Formula; Case; Method; Remark; Result
Mo at the (11-22)[1-100] symmetric tilt grain boundary in hcp Ru; solute in place of Ru, solute density per area 4.23 nm⁻²; PBEsol + Landauer transport; "the same calculation in r2SCAN missed its lab check on pure metals' clean boundaries; may not be converged"; "specific resistance added to the clean boundary's 0.111 fΩ m²; specific resistance 0.505 fΩ m²; mean electron reflection probability 45.8 %; Landauer conductance per area 0.9064 ×10¹⁵ S/m²"
C-doped asymmetric Σ75 (3 -4 0)/(2 -11 10) grain boundary (52.2°) in CsCl-type RuAl; most stable arrangement found, 1.5 solute atoms per nm²; PBEsol + Landauer transport; the same calculation in r2SCAN missed its lab check on pure metals' clean boundaries; "specific resistance added to the clean boundary's 0.178 fΩ m²; specific resistance 1.46 fΩ m²; mean electron reflection probability (incident from the (3 -4 0) grain) 66.5 %; mean electron reflection probability (incident from the (2 -11 10) grain) 66.6 %; Landauer conductance per area 0.4565 ×10¹⁵ S/m²"
Cl solute at the Σ13(431)[-111] symmetric tilt grain boundary of fcc Cu; solute in place of Cu, solute density per area 1.02 nm⁻²; PBEsol + Landauer transport; "the same calculation in r2SCAN missed its lab check on pure metals' clean boundaries; may not be converged"; "specific resistance added to the clean boundary's 0.144 fΩ m²; specific resistance 0.285 fΩ m²; mean electron reflection probability 24.8 %; Landauer conductance per area 0.8710 ×10¹⁵ S/m²"
MnP-type NiSi (101) twin boundary with Cl in place of Ni; boundary loaded with 0.99 solute atoms per nm²; r2SCAN + Landauer transport; "this method missed its lab check on pure metals' clean boundaries; a lower structure may exist; may not be converged"; "specific resistance added to the clean boundary's -0.030 fΩ m²; specific resistance 1.64 fΩ m²; mean electron reflection probability 50.6 %; Landauer conductance per area 0.3082 ×10¹⁵ S/m²"